Calculated properties

With HSE06, we obtain for a substitutional sulfur impurity at the oxygen site adjacent to a substitutional sulfur impurity at the oxygen site in α-quartz SiO$_2$ (P3$_2$21) (charge +1, spin 1/2, about C2 symmetry, nucleus: O with 2 Si at 1.61 to 1.62 Å, 3.38 Å from the atom with the most spin, mean of 2 alike) a smallest-magnitude principal value of the ¹⁷O hyperfine tensor of -1.95 MHz, a ¹⁷O principal hyperfine coupling constant (middle by magnitude) of -1.96 MHz, an oxygen-17 hyperfine interaction tensor eigenvalue farthest from zero of -4.18 MHz and a core spin-polarisation contribution to A$_{iso}$(¹⁷O) of 0.46 MHz.
With HSE06 on r²SCAN geometries, we obtain for a Zn atom (neighbours O at 1.89, 2.04 and 2.08 Å; H at 1.64 Å; nearest metal In at 2.79 Å; 1.64 Å from the defect) at interstitial H (charge -1; as H on metal; nearest metals Zn at 1.6 Å, In at 2.1 Å, In at 2.6 Å, In at 3.0 Å and In at 3.4 Å) in amorphous oxide with a metal composition of In:Ga:Zn = 2:1:2 (remark: such values missed their lab check; a learned potential made the glass; usually not the lowest form at this charge) a nuclear quadrupole coupling constant C_Q of ⁶⁷Zn of -22.1 MHz and an asymmetry parameter of the nuclear quadrupole interaction of 0.48.
Calculations on the etch step (*Si)3SiCl + H2O(g) + H2O(g) → (*Si)3Si(OH) + HCl(g) + H2O(g) (H2O replacing Cl, with a second H2O as the proton's relay) on Si(111) whose top-layer Si atoms each carry one Cl (1.15 nm² surface cell) with ωB97M-V//r²SCAN+rVV10 with a CCSD(T) cluster correction (remark: r2SCAN+rVV10 missed its lab check on barriers) yield an E$_{TS}$ − E$_{separated}$ reactants of 0.64 eV and a transition-state energy relative to the adsorbed products of 1.09 eV.
With HSE06, we obtain for interstitial bromine diffusion in α-quartz GeO$_2$ (path: the lowest for long-range travel along one line, charge -1) (remark: a rival form or path lies close; not checked against measurements) a lowest principal value of the migration dipole tensor, P$_{saddle}$ − ⟨P$_{ground}$⟩ with the ground state averaged over its orientations (positive when it dilates the lattice) of 0.2 eV, an intermediate principal value of the saddle-point elastic dipole tensor relative to the orientation-averaged ground state (positive = expansive) of 1.8 eV and a largest principal value of the saddle-point elastic dipole tensor relative to the orientationally averaged ground-state dipole tensor (positive for lattice expansion) of 4.1 eV.
Calculations on a surface Hf atom (bonded to 5 O and F, and to F of the adsorbate; 3.3 Å below the adsorbate-free surface's top heavy atom) beside intact adsorbed SiF4 on amorphous HfO$_2$ with 6.7 F atoms/nm² (adsorption density 0.84 nm⁻²) with HSE06 ΔSCF on r²SCAN+rVV10 geometries (remark: its lab check passed, but had no case like this; one small patch, and a learned potential made the glass; the surface is metastable, as it has a lower form; its calibration, in a metal, may not carry over; a bond of the surface opens; less sure for a transition metal in a compound) yield a Hf 4f7/2 core-level binding energy (CLBE, from the surface's pre-adsorption vacuum level, aligned to one measured peak) of 22.54 eV.
With HSE06, we obtain for a substitutional gold impurity at the titanium site in rutile TiO$_2$ (P4$_2$/mnm) (total spin moment of 0 μB in the +1 charge state and 1 μB in the 0 charge state) (remark: one charge is never the lowest (negative U); depends on the cell's size; a lower state was found; from an extrapolated curve; such barriers missed their lab check, and real ones can be far lower) a classical electron-capture energy barrier from the crossing of the configuration-coordinate curves, initial charge +1 of 0.09 eV.
Calculations on an O atom (bonded to 2 In and 2 Zn; 3.58 Å from the defect) at an O vacancy holding two H (charge +2; as one H on metal and a hydroxyl; the missing O was bonded to 3 In and 1 Zn; nearest metals Zn at 1.7 Å, In at 2.0 Å, In at 2.6 Å, In at 3.0 Å and In at 3.6 Å) in amorphous In-Zn-O with In:Zn = 1:3 with LAK on r²SCAN geometries (remark: such values missed their lab check; a learned potential made the glass) yield an electric quadrupole coupling constant C_Q of the O-17 nucleus of -1.96 MHz.
Calculations on an ordered monolayer of the phosphonic acid C2H7O3P (R-PO(OH)2 → RPO3H* + ½ H2, R = ethyl) on bare Ni(111) (4.81 molecules per nm², 1 per cell) with r²SCAN+rVV10 on rev-vdW-DF2 geometries (remark: this kind of calculation missed its lab check; such changes were mostly too negative) yield a Φ$_{coated}$ − Φ$_{uncoated}$ of -1.19 eV.
With LC-ωPBE-D3(BJ)/SMD//B3LYP-D4, we obtain for cleavage of Si-O in Si(CH$_2$CH$_2$CF$_3$)(OH)$_2$-OSiH$_3$ by H$_3$PO$_4$ in water, Si(CH$_2$CH$_2$CF$_3$)(OH)$_2$-OSiH$_3$ being a cluster model of either a low-k film or a silane monolayer (3 additional explicit water molecules, 1 M etchant, associative pathway, not the lowest path found) (remark: this method missed its lab check) a Gibbs energy of activation at 25 °C taken as the largest increase from the reactants or any preceding minimum of 80.3 kJ/mol.
With PBE0-D3(BJ)//ωB97X-D3(BJ), we obtain for the gas-phase protolysis RuF5 + (CH3)3CNH2 → Ru((CH3)3CNH)F4 + HF (remark: the same calculation in ωB97M-V missed its lab check on activation energies; spin-contaminated) an activation enthalpy ΔH‡ at 298 K for the doublet pathway from isolated reactants of -39.2 kJ/mol.
With r²SCAN molecular dynamics, we obtain for the recoil ejection of F from the surface of fluorinated α-Al2O3(0001), with 15.3 bridging F per nm², then modified (O replaced by 2 F: 0.7 per nm²) (outermost F atom with 1 F-Al bond to the surface, 8.38 eV recoil along the outward surface normal, 1.37 nm² cell, 0 K, single trajectory) a restoring force on the fluorine atom at t = 6.11 fs of 4.82 eV/Å, a restoring force on the fluorine atom at t = 13.46 fs of 3.89 eV/Å, a restoring force on the fluorine atom at t = 21.12 fs of 2.59 eV/Å, a restoring force on the fluorine atom at t = 32.84 fs of 1.43 eV/Å, a restoring force on the fluorine atom at t = 47.78 fs of 0.81 eV/Å and a restoring force on the fluorine atom at t = 65.56 fs of 0.43 eV/Å.
Calculations on a substitutional tin impurity at the hafnium site in zircon-type HfSiO$_4$ (total spin moment of 0 μB in the 0 charge state and 1 μB in the -1 charge state) with DD-r²SCAN + one-dimensional multiphonon theory with HSE06 coupling (remark: one charge is never the lowest (negative U); such values missed their lab check badly, and real capture can be far faster) yield a direct MPE electron capture cross section at 300 K (initial charge 0) of 5.5e-17 cm².
Calculations on Au on W's site in amorphous W50Si20N30 (mean over sites) with r²SCAN (remark: not checked against measurements; a learned potential made the glass; some hops differ from the host atom's; only 1 site gave a value; sites were chosen for an easy hop of the host's atom) yield a dopant–vacancy pair binding energy, adjacent W vacancy, positive if attractive of 0.41 eV and an activation energy of the vacancy hop relative to that of W itself (difference in barriers minus vacancy binding) of -1.89 eV.
With HSE06 ΔSCF on r²SCAN geometries, we obtain for interstitial hydrogen adjacent to a substitutional chlorine impurity at the sulfur site in cubic ZnS (charge 0, atom: S with 4 Zn at 2.31 to 2.33 Å, 2.9 Å from the defect) (remark: such values missed their lab check, which had only other elements) a change in sulfur 2p binding energy from its perfect-crystal value of -0.15 eV.
Calculations on an O atom (bonded to 2 In and 1 Ga; 2.29 Å from the defect) at interstitial H (charge -1; as H on metal; nearest metals In at 1.8 Å, In at 2.0 Å, Ga at 2.8 Å, Ga at 2.8 Å and In at 3.2 Å) in amorphous In-Ga-O with In:Ga = 1:5 with LAK on r²SCAN geometries (remark: such values missed their lab check; a learned potential made the glass; usually not the lowest form at this charge; includes a lasting rearrangement of the glass) yield an electric quadrupole coupling constant C_Q of the O-17 nucleus of 5.74 MHz.
Calculations on the oxidation of the Si–Ge bond in the SiGe cluster model SiH(GeH$_3$)(OH)-GeH$_3$ by ClO⁻ in water (3 extra explicit waters, c(etchant) = 1 mol/L, oxidation in one step) with ωB97M-V/SMD//B3LYP-D4 (remark: this method missed its lab check; only the oxidant's O transfer was searched, and its Cl transfer may be much faster; ωB97M-V's barriers for Ge and SiGe are far above those from measured etch rates) yield a ΔE‡_elec(gas) contribution to ΔG‡ (25 °C) of -97.4 kJ/mol, a continuum solvation component of the Gibbs free energy barrier at 25 °C of 65.1 kJ/mol, a ZPE correction to the activation free energy at 25 °C of 11.9 kJ/mol, a thermal correction to ΔH‡ at 25 °C (ZPE not included) of -2.5 kJ/mol and an entropic contribution (−TΔS‡) to the Gibbs free energy of activation at 25 °C of 62.4 kJ/mol.
With r²SCAN, we obtain for a Ga atom (with a share of the trapped electrons; neighbours O at 1.87, 1.90 and 1.99 Å; nearest metal Ga at 2.46 Å; 4.18 Å from the defect) at interstitial H (charge -1; as a hydroxyl; nearest metals Zn at 2.4 Å, Zn at 2.5 Å, Ga at 2.6 Å, Ga at 2.8 Å and Zn at 3.0 Å) in amorphous Ga-Zn-O with Ga:Zn = 1:1 (remark: not checked against measurements; a learned potential made the glass; metals trap two of the electrons; includes a lasting rearrangement of the glass; without the cell's charged background, about 0.2 eV higher per unit of positive charge; with the core hole its sign may differ) a Ga 1s BE shift (initial state only) vs. mean Ga BE of the defect-free film of -0.13 eV and an initial-state Ga 1s core-level binding energy shift relative to the same atom in the defect-free structure of -0.10 eV.
Calculations on an ordered monolayer of the phosphonic acid C8H19O3P (R-PO(OH)2 → RPO3H* + ½ H2, R = octyl) on bare Rh(111) surface (packing density 3.22 molecules/nm², 1 per supercell) with rev-vdW-DF2 (remark: this kind of calculation missed its lab check) yield a coating thickness t (highest atom of the surface before coating to highest atom of the monolayer, H ignored) of 9.2 Å.
With harmonic transition-state theory on optB88-vdW//rev-vdW-DF2, we obtain for the cleavage of CCCC(CF$_3$)O* into CCCC(CF$_2$)O* and F* on the Al/Cu-terminated (101) surface of θ-phase CuAl$_2$ (remark: the same calculation in rev-vdW-DF2 missed its lab check on barriers; the surface itself rearranges) a decadic logarithm of the forward rate coefficient in s⁻¹ at 200 °C of 9.3, a decadic logarithm of the forward rate coefficient in s⁻¹ at 300 °C of 9.9, a decadic logarithm of the forward rate coefficient in s⁻¹ at 400 °C of 10.3 and a log10 of the site-normalized backward rate constant in s⁻¹ at unit coverages, 300 °C of -1.3.
Calculations on the reaction of SnCl$_2$ with HI to form SnClI and HCl in the gas phase with ωB97M-V//ωB97X-D3(BJ) yield a 298 K reaction enthalpy of -10.1 kJ/mol, a reaction Gibbs free energy (T = 100 °C, p = 1 bar) of -11.5 kJ/mol, a reaction Gibbs free energy (T = 200 °C, p = 1 bar) of -11.8 kJ/mol, a reaction Gibbs free energy (T = 300 °C, p = 1 bar) of -12.0 kJ/mol and a reaction Gibbs free energy (T = 400 °C, p = 1 bar) of -12.2 kJ/mol.
Calculations on the reaction CH2CHCH2* → CH2CHCH* + H* on Al/Rh-terminated RhAl(110) precovered with 4.0 Al(CH3) per nm² (1.01 nm² cell) with harmonic transition-state theory on r²SCAN+rVV10//rev-vdW-DF2 (remark: the same calculation in rev-vdW-DF2 missed its lab check on clean surfaces' barriers) yield a decadic logarithm of the forward rate coefficient in s⁻¹ at 200 °C of 2.2, a decadic logarithm of the forward rate coefficient in s⁻¹ at 300 °C of 4.1, a decadic logarithm of the forward rate coefficient in s⁻¹ at 400 °C of 5.4 and a log10 of the site-normalized backward rate constant in s⁻¹ at unit coverages, 300 °C of 7.8.
With r²SCAN+rVV10, we obtain for La-W co-doped m-Hf$_{0.5}$Zr$_{0.5}$O$_2$ (P21/c), 6.25 cat% La and 3.12 cat% W (stress-free, Zr$_{15}$Hf$_{14}$La$_2$WO$_{64}$ SQS supercell, one configuration) (remark: not checked against measurements) a bulk modulus (Voigt–Reuss–Hill average) of 150 GPa and an isotropic aggregate shear modulus, (G$_V$ + G$_R$)/2 of 86 GPa.
With HSE06 on r²SCAN geometries, we obtain for an In atom (neighbours O at 2.03, 2.10, 2.12 and 2.12 Å; nearest metal Zn at 3.00 Å; 2.5 Å from the defect) at an O vacancy with one H 4.1 Å away (charge 0; as H on metal; the missing O was bonded to 1 In, 1 Ga and 1 Zn; the metals nearest to the vacant site are In at 2.2 Å, Zn at 2.3 Å, In at 2.5 Å, Zn at 2.5 Å and Zn at 3.2 Å) in amorphous InGaZnO$_4$ quenched at 3 K/ps (remark: not checked against measurements; a learned potential made the glass; the structure isn't a minimum in HSE06; it may ionize in a larger cell; this method's Ga and In couplings were 30 to 70% too small in two measured radicals; the isotropic part lacks core polarization; this form is never the stable one in HSE06) a ¹¹⁵In isotropic hyperfine coupling constant of 653 MHz, a ¹¹⁵In HFCC (smallest-magnitude principal component) of 642 MHz, a middle eigenvalue of the In-115 hyperfine matrix (ordered by magnitude) of 645 MHz and a ¹¹⁵In A-tensor principal value (largest by absolute value) of 673 MHz.
Calculations on *CH$_3$CH(CH$_3$)OH → *CH$_3$CH(CH$_3$)O + *H on CH$_2$CHCH$_2$*-precovered Ir(111), 2.9 CH$_2$CHCH$_2$* nm⁻² (surface cell area 1.03 nm²) with rev-vdW-DF2 (remark: this method missed its lab check on clean surfaces' barriers) yield a ΔE$_{TS}$ relative to the clean surface (gas-phase reference for both) of 0.10 eV.
Calculations on the gas-phase reaction TiEt4 + H2S → TiEt3(SH) + C2H6 with transition-state theory on CCSD(T)//PBE0-D3(BJ) (remark: not checked against measurements; the barrier from the reactants' complex may be much higher) yield a log10 of the pseudo-first-order rate constant in s⁻¹ at 100 Pa of co-reactant and 200 °C of -2.0 and a log10 of the pseudo-first-order rate constant in s⁻¹ at 100 Pa of co-reactant and 300 °C of -1.4.
Calculations on a substitutional magnesium impurity at the gallium site adjacent to antisite arsenic on the gallium sublattice in zinc-blende GaAs (F$\bar{4}$3m) (charge -1, atom: As with 4 As at 2.50 to 2.62 Å, part of the defect) with r²SCAN ΔSCF (remark: such values missed their lab check; one k-point can split like atoms by about 0.3 eV) yield a change in arsenic 3d binding energy from its perfect-crystal value of 0.53 eV, an initial-state component of the arsenic 3d XPS chemical shift, referenced to the defect-free host of 0.66 eV and a final-state relaxation contribution to the As 3d BE shift from the perfect-lattice value of -0.13 eV.
Calculations on B on Mg's site next to Sc on Mg's site in MgO (Fm-3m) (charge -1, spin 1/2, about Cs symmetry, nucleus: O with 5 Mg at 1.96 to 2.06 Å, 2.73 Å from the atom with the most spin, mean of 2 alike) with HSE06 yield an isotropic hyperfine interaction with the oxygen-17 nucleus of -38.7 MHz, an anisotropic ¹⁷O hyperfine coupling constant b (A∥ = a + 2b) of -4.55 MHz, an oxygen-17 quadrupole coupling constant (QCC) of 1.53 MHz, a nuclear quadrupole coupling asymmetry η of 0.03, a Voronoi spin population of the atom of 0.038 electrons and a s contribution to the site's PAW-sphere spin magnetisation of 0.004 electrons.
Calculations on Mn diffusion along the coincidence interface of Cu(001) with TiN(001) (surface cell ratio 13:9, misorientation 33.7°, ε1 = 1.5% and ε2 = 1.5% in TiN) with RPBE (remark: the same calculation in r2SCAN missed its lab check; an idealized interface) yield an energy difference between substitutional Mn and the most stable state of Mn there of 0.00 eV, a ΔE(Mn_Cu–V_Cu) vs. the lowest-energy Mn configuration there of 0.32 eV and a relative energy of the Mn interstitial or interstitialcy, referenced to the most stable Mn state there of 0.32 eV.
With PBEsol on r²SCAN+rVV10 geometries, we obtain for a short-circuited TiN(111)/HfO$_2$(001)/TiN(111) capacitor with a polar Pca2_1 film and Ti-terminated electrodes (8 cation planes thick, rock-salt TiN strained to fit the film, abrupt single-domain model, polarization counted from cubic fluorite, with 1/2 O added for each outermost cation at its top interface, polarized toward the top interface) (remark: not checked against measurements; includes any change in the interface's reconstruction) an oxidation energy of the stoichiometric interface (relative to O$_2$ at 0 K, uncorrected) of -5.42 eV per O added.
Calculations on a surface Zr atom (bonded to 6 O, and to Cl of the adsorbate; 1.3 Å below the adsorbate-free surface's top heavy atom; one of 4 alike) beside reacted WCl6 (split into Cl5W (on O and Zr) and Cl (on Zr)) on clean monoclinic ZrO$_2$($\bar{1}$11) surface (adsorption density 0.75 nm⁻²) with HSE06 ΔSCF on r²SCAN+rVV10 geometries (remark: its lab check passed, but had no case like this; other products may be lower; less sure for a transition metal in a compound) yield an E$_B$(Zr 3d5/2) − E$_B$(substrate Zr 3d5/2) of 0.01 eV.
Calculations on a C atom (in a molecule with no bond to the surface; bonded to H, O and C) of intact adsorbed benzaldehyde on Ru(0001) surface with a monolayer of hydrogen adsorbed at fcc hollow sites (adsorption density 0.99 nm⁻²) with r²SCAN ΔSCF on r²SCAN+rVV10 geometries (remark: its lab check passed, but had no case like this; a charge-transfer final state, so the main line may lie higher) yield an E$_B$(C 1s) (E$_F$ = 0, calibrated to one experimental line) of 285.71 eV.
Calculations on the reaction Al(N(CH3)2)3* → Al(N(CH3)2)2* + N(CH3)2* on Al-terminated RuAl(100) precovered with 1.9 acac per nm² (1.61 nm² cell, acac: acetylacetonate) with rev-vdW-DF2 (remark: the barrier may be far too high, as the path may not begin at the reactant's lowest pose; the layer rearranges into a higher form than its reference, and a lower one may exist) yield a transition-state Al–N bond length for the bond being broken of 3.22 Å, a magnitude of the imaginary frequency at the transition state in the rigid-slab approximation of 123 1/cm, a transition-state net Bader charge of the adsorbate of -0.54 e and a zero-point energy contribution to the forward activation barrier of -0.11 eV.